Calculated properties

ScNiPt2 (P4/mmm) was studied in DFT-r2SCAN, where its shear modulus μ equals 98 GPa and its tensile modulus equals 251 GPa.
The (10-10) surface of Zr2AlN (P63/mmc) was studied in DFT-r2SCAN, where its work function Φ equals 3.65 eV.
Within DFT-r2SCAN, YHgHf2N2 (P63/mmc) is found to have a shear modulus μ of 103 GPa and a tensile modulus of 255 GPa.
MgPt5Zn2 (I4/mmm) was studied in DFT-r2SCAN, where its ΔH_f equals -0.60 eV atom⁻¹.